Calculated properties

When Sc<sub>2</sub>TaCo in Imm2, no. 44 is calculated with PBEsol+DMFT, the calculated band gap is 0.00 eV.
When V<sub>6</sub>MnCo in Cmmm, no. 65 (at p = 10 GPa) is calculated with BEEF-vdW, the calculated band gap is 0.00 eV.
We ran r2SCAN+D3(BJ)-ATM on C7H10NO5P in P-1 and found that its calculated band gap is 3.81 eV.
When K<sub>2</sub>CaTiSe<sub>4</sub> in P1, no. 1 is calculated with HSE06, the calculated band gap is 1.85 eV.